r²SCAN run on HgCs₂I₄ in P2₁/m finished: density = 4.58 g/cm³, energy above competing phases = -7 meV/atom, cohesive energy = 2.19 eV/atom